{"formula": "pristine iridium (111) substrate", "case": "N atom (in N2; bonded to N, and to Ir of the surface) of reacted N2O (split into N2 (on Ir) and O (on Ir)), coverage 0.98 per nm²", "xc": "PBEsol ΔSCF on r²SCAN+rVV10 geometries", "remark": "other products may be lower", "binding energy of the N 1s photoemission line (zero at the Fermi level, calibrated using one measured line) [eV]": 400.60}
{"formula": "amorphous In-Ga-Zn oxide (In:Ga:Zn = 2:1:3)", "case": "O atom (neighbours Zn at 1.87 Å (which has 3 O), In at 2.17 Å (6 O), In at 2.20 Å (5 O), In at 2.25 Å (5 O); 2.56 Å from the defect) at an O vacancy (charge +2; the missing O was bonded to 2 In, 1 Ga and 1 Zn; nearest metals In at 2.4 Å, In at 2.5 Å, Zn at 2.6 Å, Ga at 2.8 Å and Zn at 2.9 Å)", "xc": "r2SCAN", "remark": "not checked against measurements; a learned potential made the glass; without the cell's charged background, about 0.2 eV higher per unit of positive charge; with the core hole its sign may differ", "O 1s binding energy shift without final-state effects, relative to the O average in the defect-free film [eV]": 0.89, "initial-state ΔBE(O 1s) vs. the same atom without the defect [eV]": 0.75}
{"formula": "gas-phase dissociative electron attachment e⁻ + Sn(OH)(Me-amd) → Sn(OH)⁻ + Me-amd", "case": "Me-amd: N,N'-dimethylacetamidinato", "xc": "B2GP-PLYP-D3(BJ)//ωB97X-D3(BJ)", "remark": "not checked against measurements", "0 K thermochemical limit for the reaction [eV]": 2.87}
{"formula": "amorphous mixed oxide of indium, gallium and zinc in the atomic proportions 4:1:1", "case": "O atom (bonded to 3 In and 1 Ga; 2.64 Å from the defect) at an O vacancy holding one H (charge +1; as H on metal; the missing O was bonded to 2 In and 2 Ga; nearest metals Ga at 1.8 Å, Ga at 2.0 Å, In at 2.3 Å, In at 2.4 Å and Ga at 3.4 Å)", "xc": "r2SCAN", "remark": "such values missed their lab check; a learned potential made the glass", "NQCC C_Q for ¹⁷O [MHz]": 3.30, "EFG asymmetry parameter η": 0.75}
{"formula": "OSiO on the mixed aluminum/iridium-terminated IrAl (110) surface", "xc": "rev-vdW-DF2", "q_ads (Bader) [e]": -0.82, "ΔΦ_ads at an area of 1.02 nm² per adsorbate [eV]": 0.49, "top harmonic vibrational frequency of the adsorbed species [cm-1]": 984}
{"formula": "gaseous NiClBr", "case": "name: bromochloronickel", "xc": "ωB97M-V//ωB97X-D3(BJ)", "remark": "not checked against measurements", "vertical ionisation energy (VIE) [eV]": 10.89, "adiabatic electron affinity [eV]": 3.06}
{"formula": "α-cristobalite SiO2(101) surface with 4.9 single silanol groups per nm²", "case": "Zr atom (in C6H20HfN3O3Zr; bonded to 3 O, and to 2 O of the surface) of the adsorbed product of the step Zr-O-H* + Hf(NMe2)4 → Zr-O-Hf(NMe2)3* + HNMe2 (earlier: ZrCl4 binds at O-H and loses Cl as HCl, then H2O replaces the grafted group's Cl with OH, releasing HCl (three times)), coverage 0.61 per nm²", "xc": "r²SCAN ΔSCF on r²SCAN+rVV10 geometries", "remark": "its lab check passed, but had no case like this; its calibration, in a metal, may not carry over; the product may have lower forms; less sure, as electrons probably drifted into a level that the hole pulls down; less sure for a transition metal in a compound", "binding energy E_b of the zirconium 3d5/2 level with respect to the vacuum level of the surface without adsorbates (calibrated to one measured line) [eV]": 187.76}
{"formula": "h-BN-like Al0.75Sc0.25N with 8.33% Y substitution on the cation sublattice, layers constrained to be planar", "case": "stress-free, one quasi-random Al32Sc12Y4N48 cell", "xc": "r2SCAN", "remark": "not checked against measurements", "energy relative to the wurtzite phase [meV per formula unit]": 132.9}
{"formula": "a-SiOCN containing 11 at.% H (Si40O40N18C10H14 cell)", "case": "reaction Si-C + NH3 → Si-NH2 + H-C of one molecule with one Si-C bond, at one 1.88 Å bond picked as typical, with the attacked Si bonded to 2 O, 1 N and 1 C, and the leaving C to 2 H and 2 Si at angles of 106°, 106° and 129° to the bond, at the transition state", "xc": "r²SCAN+rVV10", "remark": "the glass is a bond-switching model", "wavenumber of the imaginary mode with the remaining glass immobilised [cm-1]": 1265, "distance of the departing carbon atom from the attacked silicon atom [Å]": 2.23, "Si–N distance (attacked atom to the molecule's N) [Å]": 1.87, "distance between the N of the molecule and the transferred H [Å]": 1.25, "distance between the leaving C and the transferred H [Å]": 1.38}
{"formula": "HCl adsorbed on bare diamond(100), with symmetric dimers (2×1)", "case": "coverage 0.99 per nm², reacted: split into Cl (on C) and H (on C), 1 Cl-H bond opened", "xc": "r²SCAN+rVV10", "remark": "this method missed its lab check; other products may be lower", "adsorption energy of the reacted state relative to the gas-phase molecule (negative if exothermic) [eV]": -2.95}
{"formula": "amorphous In-Ga-Zn oxide (In:Ga:Zn = 3:1:1)", "case": "O atom (bonded to 3 In and 1 Ga; 2.59 Å from the defect) at an O vacancy holding one H (charge -1; as H on metal; the missing O was bonded to 3 In and 1 Ga; nearest metals Ga at 1.4 Å, In at 2.0 Å, In at 2.5 Å, In at 3.6 Å and Ga at 3.9 Å)", "xc": "HSE06 on r²SCAN geometries", "remark": "such values missed their lab check; a learned potential made the glass; metals trap two of the electrons, and in HSE06 such forms are almost never as stable as charge +1", "NQCC C_Q for ¹⁷O [MHz]": 2.93}
{"formula": "CHCCC(ads) → CCC(ads) + CH(ads) on Al-terminated theta-CuAl2(001)", "xc": "harmonic transition-state theory on RPBE//rev-vdW-DF2", "remark": "the surface itself rearranges", "base-10 logarithm of the forward reaction rate constant in s⁻¹ at 200 °C": -4.0, "base-10 logarithm of the forward reaction rate constant in s⁻¹ at 300 °C": -1.0, "base-10 logarithm of the forward reaction rate constant in s⁻¹ at 400 °C": 1.1, "log10 of the backward rate constant in site⁻¹ s⁻¹ at 300 °C and unit coverages": -0.7}